Simulation summary

r2SCAN+rVV10 gives orthorhombic perovskite cesium strontium chloride a magnetic moment of 0.00 μB per atom. r2SCAN+rVV10 predicts that LaBiO2Te in Pnma has an energy above competing phases of 19 meV/atom.